Task: estimate the r2SCAN+U result for Cu2FeAlO5 in P1.
Answer: volume 10.2 A^3/atom

Q: What does r2SCAN meta-GGA give for Zn3TiO5 in Pca21?
A: The calculated density is 5.34 g/cc, the energy relative to competing phases is 72 meV per atom and the E_coh is 4.72 eV/atom.

Task: estimate the r2SCAN meta-GGA result for monoclinic TlAgF4 in C2/c, monoclinic.
Answer: calculated band gap 0.00 eV

Q: What does r2SCAN+rVV10 give for the (111) surface of CsRb2TlAt4 in P4/mmm?
A: The surface energy γ is 0.20 J m-2.

Task: estimate the r2SCAN meta-GGA result for triclinic Na2GaBO4 in P-1, triclinic.
Answer: formation energy from the elements -2.18 eV/atom

Task: estimate the r2SCAN meta-GGA result for perovskite BaZrS3 in Pnma.
Answer: ε_elec from r2SCAN 8.26

Q: What does HSE06 hybrid DFT give for monoclinic Ca3YTe4 in C2/m, monoclinic?
A: The calculated band gap is 0.00 eV.

Task: estimate the r2SCAN meta-GGA result for the (411) face of orthorhombic dicalcium aluminate in Ima2, orthorhombic (remark: may be polar).
Answer: surface energy γ 1.66 J m-2

Q: What does r2SCAN meta-GGA give for SrZnS2 in P63mc?
A: The calculated density is 3.71 g/cc, the energy relative to competing phases is 214 meV per atom and the E_coh is 3.80 eV/atom.

Task: estimate the r2SCAN+rVV10 result for monoclinic BaAuF6 in C2/m, monoclinic.
Answer: maximum on-site magnetic moment 0.40 μB, μ_0M_s 0.00 T and energy advantage of parallel spin alignment over the best alternative arrangement -12 meV per magnetic atom

Q: What does r2SCAN+rVV10 give for Be2SiC2 in P-4m2?
A: The calculated density is 2.88 g/cc, the energy relative to competing phases is 241 meV per atom and the E_coh is 5.67 eV/atom.

Task: estimate the r2SCAN meta-GGA result for the (110) face of tetragonal FePt2Cu in I4/mmm, tetragonal.
Answer: E_vac − E_F 4.63 eV

Task: estimate the r2SCAN meta-GGA result for monoclinic GaAlO3 in C2/m.
Answer: energy relative to competing phases 2 meV per atom

Task: estimate the r2SCAN meta-GGA result for the (001) surface of RbK2LiGe3Si in Pnma.
Answer: ionisation energy 2.36 eV

Q: What does r2SCAN meta-GGA give for trigonal Zn3Sc2N4 in P3m1, trigonal?
A: The formation energy from the elements is -0.98 eV/atom.

Task: estimate the r2SCAN+rVV10 result for trigonal MgAg4Bi2 in P3, trigonal.
Answer: net magnetic moment μ 0.00 μB/atom

Task: estimate the r2SCAN+rVV10 result for triclinic ZrC2O5 in P-1, triclinic.
Answer: volume 12.6 A^3/atom

Task: estimate the r2SCAN meta-GGA result for the (11-2) surface of CsPt2In in C2/c.
Answer: surface energy γ 0.27 J m-2

Q: What does r2SCAN meta-GGA give for MoRh7 in P-6m2?
A: The bulk modulus B_0 is 285 GPa.

Task: estimate the r2SCAN meta-GGA result for monoclinic PrTb2ScFe8Si4C4 in C2/c, monoclinic.
Answer: volume 13.7 A^3/atom

Task: estimate the r2SCAN+U result for tetragonal Ba2MnTaO6 in I4/mmm, tetragonal.
Answer: shear modulus 89 GPa and Young's modulus E 222 GPa

Q: What does r2SCAN+rVV10 give for monoclinic Ta2S5 in C2/m, monoclinic?
A: The net magnetic moment μ is 0.00 μB/atom.

Q: What does r2SCAN meta-GGA give for tetragonal Ni5B3 in I4/mcm, tetragonal?
A: The volume is 8.4 A^3/atom.

Q: What does r2SCAN meta-GGA give for InNb6Te3Se5 in P-6?
A: The formation energy from the elements is -0.78 eV/atom.

Q: What does r2SCAN+U linear response give for infinite-layer CaCuO2 (transition: Néel)?
A: The mean-field Néel temperature T_N from linear-response theory is 500 K, the linear-response Curie–Weiss temperature Θ_CW is -413 K, the magnon bandwidth from linear-response theory is 501 meV and the magnon velocity from linear response is 166.2 km s⁻¹.

Task: estimate the r2SCAN meta-GGA result for monoclinic FeCoAl3 in C2/m, monoclinic.
Answer: net magnetic moment μ 0.03 μB/atom

Q: What does r2SCAN meta-GGA give for SrI2 in Fm-3m?
A: The shear modulus is 7 GPa and the Young's modulus E is 20 GPa.

Task: estimate the HSE06 hybrid DFT result for monoclinic KBC2O6 in C2, monoclinic.
Answer: calculated minimum direct band gap 7.99 eV

Task: estimate the r2SCAN meta-GGA result for LaCoN in P42/mmc.
Answer: shear modulus 56 GPa and Young's modulus E 146 GPa

Task: estimate the r2SCAN+rVV10 result for trigonal Pb2S in P-3, trigonal.
Answer: net magnetic moment μ 0.00 μB/atom

Q: What does AFQMC on cohesion (against r2SCAN+rVV10) give for BaMgAsF in R-3m?
A: The auxiliary-field quantum Monte Carlo correction to the cohesive energy is -0.26 eV/atom.

Q: What does r2SCAN+U give for rhombohedral MnReF6 in R-3, rhombohedral?
A: The net magnetic moment μ is 0.25 μB/atom.